compound; symmetry; method; remark; result
RuZn3; I4/mmm; r2SCAN+rVV10//rev-vdW-DF2; not checked against measurements; harmonic formation enthalpy at 298 K -0.176 eV/atom
zinc diphosphide; P41212; RPBE//rev-vdW-DF2; not checked against measurements; enthalpy of formation at 298 K from solid Zn and black phosphorus (harmonic approximation) -0.296 eV/atom
β-zirconium monosilicide; -; RPBE//rev-vdW-DF2; -; harmonic formation enthalpy at 298 K -0.919 eV/atom
pyrite-type SiP2; Pa-3; RPBE//rev-vdW-DF2; not checked against measurements; enthalpy of formation at 298 K from solid Si and black phosphorus (harmonic approximation) -0.115 eV/atom
Ta3I7; Cmce; RPBE//rev-vdW-DF2; not checked against measurements; ΔfH at T = 298 K, harmonic, referenced to Ta(s) + I2(g) at p(I2) = 1 bar -0.441 eV/atom
trizinc dinitride; Ia-3; RPBE//rev-vdW-DF2; not checked against measurements; ΔfH at T = 298 K, harmonic, referenced to Zn(s) + N2(g) at p(N2) = 1 bar 0.237 eV/atom
epsilon-trinickel nitride; -; RPBE//rev-vdW-DF2; not checked against measurements; ΔfH at T = 298 K, harmonic, referenced to Ni(s) + N2(g) at p(N2) = 1 bar 0.128 eV/atom
alpha-molybdenum monoboride; -; RPBE//rev-vdW-DF2; not checked against measurements; harmonic formation enthalpy at 298 K -0.520 eV/atom